{"compound": "Lu2Mn2Ga2O9", "space_group": "Pbam", "method": "PBE+U", "volume [Å³/atom]": 13}
{"compound": "Cd3SeTe2", "space_group": "#44", "method": "SevenNet-0 (machine-learned potential)", "volume [Å³/atom]": 34}
{"compound": "GeSi2N4", "space_group": "#6", "method": "DFT (PBE)", "volume [Å³/atom]": 11}
{"compound": "YCd4PO4", "space_group": "#123", "system": "(001) biaxial strain, ε = +1.6%", "method": "DFT (r2SCAN)", "volume [Å³/atom]": 17}
{"compound": "Ga7N2As5", "space_group": "#160", "method": "DFT (PBE)", "volume [Å³/atom]": 20}
{"compound": "ordered In0.5Al0.5Sb", "space_group": "#160", "system": "-2% uniaxial deformation along [0001]", "method": "CHGNet 0.3.0 (machine-learned potential)", "volume [Å³/atom]": 33}
{"compound": "MgZnO2", "space_group": "P4/mmm", "system": "-1.5% uniaxial strain along [110]", "method": "PET-OMat-S (machine-learned potential)", "volume [Å³/atom]": 10}
{"compound": "TiTaVSi6", "space_group": "#3", "system": "(001) biaxial strain, ε = -1%", "method": "MACE-MPA-0 (machine-learned potential)", "volume [Å³/atom]": 14}